Calculated properties

| crystal | symmetry | system | method | remark | result |
|---|---|---|---|---|---|
| SrCuO4 | P-1, triclinic | - | HSE06 | - | calculated band gap 2.14 eV |
| Hf2S3Se | Pm, monoclinic | 2D sheet, 3 ML | GW (G₀W₀@r²SCAN) | - | calculated band gap 1.95 eV |
| MgAg2Cu | I-4m2 | (100) surface, 9.8 Å film | r²SCAN+rVV10 | - | D(E) averaged from about 0.2 eV below to about 0.2 eV above E_F 0.345 states/eV per atom |
| PbSnSe2 | R3m, rhombohedral | 2D sheet, 3 ML | r²SCAN+rVV10 | - | cleavage energy 1.12 J m-2 |
| MnTeMoO6 | - | S-for-O substitution (S_O) (3-fold site) in a sheet, site fraction 1/24 | r2SCAN | not the ground state | calculated width of the largest electronic gap close to E_F 1.378 eV; calculated occupied-unoccupied gap 1.378 eV |
| LaYGa2 | P4/mmm, tetragonal | - | SOGGA | - | D(E) averaged from about 0.4 eV below to about 0.4 eV above E_F 0.541 states/eV per atom |
| Ga8Al3 | C2/m, monoclinic | neutral Ga self-interstitial (Ga_i), 44-atom supercell | HSE06 | - | D(E) averaged from about 0.4 eV below to about 0.4 eV above E_F 0.344 states/eV per atom |
| Pb4S3Te | Cmmm, orthorhombic | Br-for-S substitution (Br_S) (site 2 of 2), site fraction 1/12 | r2SCAN | - | lattice constant a 8.729 Å; unit-cell parameter b 12.31 Å; c-axis lattice parameter 4.338 Å; average bond length at the dopant site (6 nearest neighbors) 3.142 Å; change in cell volume per atom 1.591 % |
| Y3RhIn2Al3 | P-62m | - | r²SCAN+SOC | - | cell volume per atom 21.8 Å³/atom |
| PtAu8Ag6 | R-3, rhombohedral | - | v2-sregTM | - | D(E) averaged from about 0.4 eV below to about 0.4 eV above E_F 0.272 states/eV per atom |
| FeGa | R-3m | - | PBEsol | - | D(E) averaged from about 0.4 eV below to about 0.4 eV above E_F 0.749 states/eV per atom; spin polarization around the Fermi energy -30.50 %; maximum spin magnetic moment on a single atom 2.064 μB |
| Hg2SeTe | Pmn21 | (100) surface, 9.0 Å film | mBEEF | - | surface energy per unit area 0.08 J m-2 |
| RhNi2Al3 | P4/mmm, tetragonal | (101) slab, thickness t = 13.8 Å | LDA | - | work function Φ 4.55 eV |
| SrCaZn2Sn2 | P3m1 | - | HSE06 | doubtful: it relaxed to a cell whose proportions differ from the given one's by over 8% | D(E) averaged from about 0.4 eV below to about 0.4 eV above E_F 0.144 states/eV per atom |
| Mg5YAg6 | P2/m, monoclinic | (001) slab, thickness t = 21.3 Å | OFR2 | doubtful: it includes the strain energy of another functional's geometry | surface energy per unit area 0.93 J m-2 |
| TaNb3W2C3 | P3m1, trigonal | neutral missing W atom (V_W) (site 2 of 2), 36-atom supercell | HSE06 | - | D(E) averaged from about 0.4 eV below to about 0.4 eV above E_F 0.317 states/eV per atom |